Calculated properties

Within r²SCAN, Li₂MgIn₈ (#123) is found to have a G of 12 GPa and a Young's modulus of elasticity of 33 GPa.
Within r²SCAN, DyPaO₄ (#141) is found to have a formation energy of -4.0 eV/atom.
Within Meep, on r²SCAN+U with the gap of HSE06, copper metavanadate (#2) is found to have a wire-grid polarizer extinction ratio at 365 nm of 0.3 dB and a pass-axis transmittance of the wire grid at 365 nm of 96 %.
Within Boltzmann equation in PET-MAD, on a structure that the potential relaxed and DFT didn't, CaTe3O8 (C2/c) (temperature: 300) is found to have a Tr(κ_L)/3 at 300 K (BTE, ML interatomic potential) of 3.90 W m⁻¹ K⁻¹, a largest principal value of the lattice thermal conductivity tensor at 300 K (machine learning interatomic potential, phonon BTE) of 5.17 W m⁻¹ K⁻¹, a smallest principal value of the MLIP-based BTE lattice thermal conductivity tensor at 300 K of 2.68 W m⁻¹ K⁻¹, a ratio of maximum to minimum directional lattice thermal conductivity at 300 K from the Boltzmann transport equation with a machine learning interatomic potential of 1.93, an orientation-averaged phonon thermal conductivity at 300 K excluding phonon-isotope scattering (BTE with MLIP force constants) of 3.93 W m⁻¹ K⁻¹ and an average phonon linewidth-to-frequency ratio at 300 K from the Boltzmann transport equation with a machine-learned interatomic potential of 1.75 %.